Formula	Space group	Case	Theory	Result
Cs2CuNbTe4	Fddd	-	r2SCAN	energy of formation -0.85 eV per atom
Ag2ZnSnTe2S2	Fmm2	-	HSEsol	calculated least direct gap 0.32 eV; calculated band gap with spin-orbit coupling 0.24 eV; density 5.65 g/cm³; energy above competing phases 86 meV/atom
Hf4Zr6Rh9AuPb2Bi8	P-4	temperature: 900, bands: hse06, carriers: electrons, doping: 19	strained cells' stresses (r2SCAN)	longitudinal modulus, as AMSET was given it 205 GPa
Ra2LuNbO6	Fm-3m	-	PBE0	calculated band gap 5.34 eV